Calculated properties

formula	space group	theory	remark	enthalpy of mixing ΔH_mix from the P6/mmm end members AlB2 and TaB2 [meV/atom]
TaAl2B6	R-3m	PET-OMAD-S (machine-learned potential)	doubtful: the cell and its end members may not have kept one structure	14.92